{"compound": "O_ads on Ru(0001) covered with one monolayer of Pt and then dosed with 3 L of O2 at 250 K", "method": "the mean of r2SCAN and BEEF-vdW", "differential adsorption energy of atomic oxygen at the coverage reached [eV]": -0.37, "average oxygen chemisorption energy [eV]": -0.31}
{"compound": "O_ads on Ir(111) covered with one monolayer of Rh and then dosed with 100 L of O2 at 300 K", "method": "r2SCAN (VASP)", "differential adsorption energy of atomic oxygen at the coverage reached [eV]": -1.69, "average oxygen chemisorption energy [eV]": -1.90}
{"compound": "oxygen adlayer formed by exposing Rh(111) to 530 langmuirs of O2 at 300 K", "method": "r2SCAN (VASP)", "differential adsorption energy of atomic oxygen at the coverage reached [eV]": -1.55, "average oxygen chemisorption energy [eV]": -1.85}
{"compound": "oxygen adlayer formed by exposing Zr(0001) to 870 langmuirs of O2 at 250 K", "method": "r2SCAN (VASP)", "differential adsorption energy of atomic oxygen at the coverage reached [eV]": -5.04, "average oxygen chemisorption energy [eV]": -5.86}
{"compound": "oxygen adlayer formed by exposing Ti(0001) to 300 langmuirs of O2 at 600 K", "method": "BEEF-vdW (VASP)", "differential adsorption energy of atomic oxygen at the coverage reached [eV]": -4.21, "average oxygen chemisorption energy [eV]": -5.20}
{"compound": "oxygen adlayer formed by exposing Ir(111) to 100 langmuirs of O2 at 300 K", "method": "the mean of r2SCAN and BEEF-vdW", "remark": "a bulk oxide is more stable", "differential adsorption energy of atomic oxygen at the coverage reached [eV]": -0.73, "average oxygen chemisorption energy [eV]": -1.38}
{"compound": "O_ads on Re(0001) covered with one monolayer of Ru and then dosed with 1000 L of O2 at 250 K", "method": "the mean of r2SCAN and BEEF-vdW", "remark": "a saddle wasn't confirmed", "differential adsorption energy of atomic oxygen at the coverage reached [eV]": -1.99, "average oxygen chemisorption energy [eV]": -2.35}
{"compound": "oxygen on V(110), after 3 L of O2 at 350 K", "method": "the mean of r2SCAN and BEEF-vdW", "differential adsorption energy of atomic oxygen at the coverage reached [eV]": -5.11, "average oxygen chemisorption energy [eV]": -5.15}
{"compound": "oxygen on Cu(111), after 1000 L of O2 at 250 K", "method": "the mean of r2SCAN and BEEF-vdW", "remark": "a bulk oxide is more stable; a saddle wasn't confirmed", "differential adsorption energy of atomic oxygen at the coverage reached [eV]": -1.55, "average oxygen chemisorption energy [eV]": -1.61}
{"compound": "oxygen adlayer formed by exposing Ru(0001) to 1.5 langmuirs of O2 at 200 K", "method": "r2SCAN (VASP)", "differential adsorption energy of atomic oxygen at the coverage reached [eV]": -3.03, "average oxygen chemisorption energy [eV]": -2.88}
{"compound": "oxygen adlayer formed by exposing Co(0001) to 3 langmuirs of O2 at 350 K", "method": "BEEF-vdW (VASP)", "differential adsorption energy of atomic oxygen at the coverage reached [eV]": -2.04, "average oxygen chemisorption energy [eV]": -2.32}
{"compound": "O_ads on Ir(111) covered with one monolayer of Pt and then dosed with 1 L of O2 at 450 K", "method": "the mean of r2SCAN and BEEF-vdW", "differential adsorption energy of atomic oxygen at the coverage reached [eV]": -0.64, "average oxygen chemisorption energy [eV]": -0.57}
{"compound": "oxygen on Al(111), after 30 L of O2 at 450 K", "method": "r2SCAN (VASP)", "differential adsorption energy of atomic oxygen at the coverage reached [eV]": -5.05, "average oxygen chemisorption energy [eV]": -5.00}
{"compound": "O_ads on W(110) covered with one monolayer of Mo and then dosed with 1000 L of O2 at 250 K", "method": "BEEF-vdW (VASP)", "differential adsorption energy of atomic oxygen at the coverage reached [eV]": -3.11, "average oxygen chemisorption energy [eV]": -3.65}
{"compound": "oxygen adlayer formed by exposing W(110) to 9.5 langmuirs of O2 at 300 K", "method": "r2SCAN (VASP)", "differential adsorption energy of atomic oxygen at the coverage reached [eV]": -4.31, "average oxygen chemisorption energy [eV]": -4.26}
{"compound": "oxygen adlayer formed by exposing Nb(110) to 1.3 langmuirs of O2 at 350 K", "method": "BEEF-vdW (VASP, hop ceiling: 10)", "differential adsorption energy of atomic oxygen at the coverage reached [eV]": -4.54, "average oxygen chemisorption energy [eV]": -4.58}
{"compound": "O_ads on Ru(0001) covered with one monolayer of Rh and then dosed with 30 L of O2 at 200 K", "method": "the mean of r2SCAN and BEEF-vdW", "differential adsorption energy of atomic oxygen at the coverage reached [eV]": -1.68, "average oxygen chemisorption energy [eV]": -1.75}
{"compound": "oxygen adlayer formed by exposing Mo(110) to 300 langmuirs of O2 at 600 K", "method": "BEEF-vdW (VASP)", "differential adsorption energy of atomic oxygen at the coverage reached [eV]": -3.06, "average oxygen chemisorption energy [eV]": -3.61}
{"compound": "O_ads on Ru(0001) covered with one monolayer of Pd and then dosed with 30 L of O2 at 200 K", "method": "r2SCAN (VASP)", "differential adsorption energy of atomic oxygen at the coverage reached [eV]": -0.91, "average oxygen chemisorption energy [eV]": -0.91}
{"compound": "O/Pt(111) at +2% strain after exposure to 1000 L of O2 at 250 K", "method": "r2SCAN (VASP)", "differential adsorption energy of atomic oxygen at the coverage reached [eV]": -1.37, "average oxygen chemisorption energy [eV]": -1.36}
{"compound": "oxygen adlayer formed by exposing Ta(110) to 1000 langmuirs of O2 at 400 K", "method": "PET-MAD (a learned potential)", "differential adsorption energy of atomic oxygen at the coverage reached [eV]": -4.82, "average oxygen chemisorption energy [eV]": -5.60}
{"compound": "O_ads on Pt(111) covered with one monolayer of Rh and then dosed with 300 L of O2 at 600 K", "method": "PET-MAD (a learned potential)", "differential adsorption energy of atomic oxygen at the coverage reached [eV]": -1.89, "average oxygen chemisorption energy [eV]": -2.79}
{"compound": "oxygen on Ni(111), after 50 L of O2 at 300 K", "method": "r2SCAN (VASP)", "differential adsorption energy of atomic oxygen at the coverage reached [eV]": -1.40, "average oxygen chemisorption energy [eV]": -2.24}
{"compound": "oxygen on a monolayer of Pd on Pt(111), after 1000 L of O2 at 250 K", "method": "r2SCAN (VASP)", "differential adsorption energy of atomic oxygen at the coverage reached [eV]": -1.45, "average oxygen chemisorption energy [eV]": -1.45}